DFT results

compound & symmetry & case & functional & calculated VBM–CBM gap [eV] \\
\hline
CaCoRuGe$_2$ & I$\bar{4}$m2 & - & SCAN & 0.0 \\
Ba3CaTe4 & Cmmm & -1% biaxial strain in the (001) plane & hybrid DFT (HSE06) & 2.2 \\